Compound, System, Functional, Remark, Result
monoclinic HfO2(-111) hydroxylated to 2.3 bridged and 2.3 terminal OH groups/nm², "surface Hf atom (bonded to 6 O, and to C of the adsorbate; 1.5 Å below the adsorbate-free surface's top heavy atom) beside intact adsorbed InMe3, at a coverage of 0.76/nm²", r²SCAN ΔSCF on r²SCAN+rVV10 geometries, "its lab check passed, but had no case like this; its calibration, in a metal, may not carry over; less sure for a transition metal in a compound", "Hf 4f7/2 BE (vs. E_vac of the adsorbate-free surface, one-point calibration to experiment) 21.29 eV"
bare Ru(0001), "Hf atom (bonded to 4 Br, and to 4 Ru of the surface) of intact adsorbed HfBr4, coverage 0.99 per nm²", r²SCAN ΔSCF on r²SCAN+rVV10 geometries, "its lab check passed, but had no case like this; its calibration, in a metal, may not carry over; less sure for a transition metal in a compound", Hf 4f7/2 core-level binding energy relative to EF (calibrated against one experimental peak) 15.31 eV
bare wurtzite ZnO(10-10), "Hf atom (in C6H18HfN3; bonded to 3 N, and to 2 O of the surface) of the adsorbed product of the step Hf(NMe2)4 → Hf(NMe2)3* + NMe2*, coverage 0.75 per nm²", HSE06 ΔSCF on r²SCAN+rVV10 geometries, "its lab check passed, but had no case like this; its calibration, in a metal, may not carry over; the product may have lower forms; less sure for a transition metal in a compound", "Hf 4f7/2 BE (vs. E_vac of the adsorbate-free surface, one-point calibration to experiment) 21.22 eV"
α-cristobalite SiO2 (101) with silanol number αOH = 4.9 nm⁻² (single silanols), "Hf atom (bonded to 4 I, and to O of the surface) of intact adsorbed HfI4, at a coverage of 0.61/nm²", PBEsol ΔSCF on r²SCAN+rVV10 geometries, "its lab check passed, but had no case like this; its calibration, in a metal, may not carry over; less sure for a transition metal in a compound", "Hf 4f7/2 BE (vs. E_vac of the adsorbate-free surface, one-point calibration to experiment) 22.35 eV"
bare Mo(110), "Hf atom (in C10H9ClHf; bonded to 10 C and Cl, and to 3 Mo of the surface) of reacted HfCp2Cl2 (split into C10H9ClHf (on Mo), H (on Mo) and Cl (on Mo)), coverage 0.89 per nm²", r²SCAN ΔSCF on r²SCAN+rVV10 geometries, "its lab check passed, but had no case like this; its calibration, in a metal, may not carry over; other products may be lower; less sure for a transition metal in a compound", Hf 4f7/2 core-level binding energy relative to EF (calibrated against one experimental peak) 15.49 eV
uncovered (110) face of tungsten, "Hf atom (bonded to 3 N and 5 C) of intact adsorbed HfCp(NMe2)3, at a coverage of 0.88/nm²", r²SCAN ΔSCF on r²SCAN+rVV10 geometries, "its lab check passed, but had no case like this; its calibration, in a metal, may not carry over; less sure for a transition metal in a compound", Hf 4f7/2 core-level binding energy relative to EF (calibrated against one experimental peak) 15.71 eV
surface-hydroxylated (0001) α-Al2O3 (areal density of bridging OH = 15.3 nm⁻²), "Hf atom (in C6H16HfN2; bonded to 2 N, and to 3 O of the surface) of the adsorbed product of the step O-H* + O-Hf(NEtMe)3* → (O)2Hf(NEtMe)2* + HNEtMe (earlier: Hf(NEtMe)4 binds at O-H and loses NEtMe as HNEtMe), at a coverage of 0.73/nm²", HSE06 ΔSCF on r²SCAN+rVV10 geometries, "its lab check passed, but had no case like this; its calibration, in a metal, may not carry over; the product may have lower forms; less sure for a transition metal in a compound", "Hf 4f7/2 BE (vs. E_vac of the adsorbate-free surface, one-point calibration to experiment) 19.72 eV"
Si(100)-(2×1):H with H–Si–Si–H dimers, "Hf atom (in Cl3Hf; bonded to 3 Cl, and to Si of the surface) of the adsorbed product of the step Si-H* + HfCl4 → Si-HfCl3* + HCl, at a coverage of 0.85/nm²", HSE06 ΔSCF on r²SCAN+rVV10 geometries, "its lab check passed, but had no case like this; its calibration, in a metal, may not carry over; the product may have lower forms; less sure, as electrons probably drifted into a level that the hole pulls down; less sure for a transition metal in a compound", "Hf 4f7/2 BE (vs. E_vac of the adsorbate-free surface, one-point calibration to experiment) 21.65 eV"
bare InP(110) surface, "Hf atom (in C6H18HfN3; bonded to 3 N, and to P of the surface) of the adsorbed product of the step Hf(NMe2)4 → Hf(NMe2)3* + NMe2*, at a coverage of 0.68/nm²", PBEsol ΔSCF on r²SCAN+rVV10 geometries, "its lab check passed, but had no case like this; its calibration, in a metal, may not carry over; the product may have lower forms; less sure for a transition metal in a compound", "Hf 4f7/2 BE (vs. E_vac of the adsorbate-free surface, one-point calibration to experiment) 20.57 eV"